DFT results

We ran DFT (PBEsol) on a (1 1 0) slab of RuCo4Ni3 (space group Pmm2) (10.1 Å film) and found that its mean distance to the nearest neighbour is 2.421 Å, its distance between the film's outermost nuclei is 8.150 Å and its shortest distance between two atoms is 2.391 Å.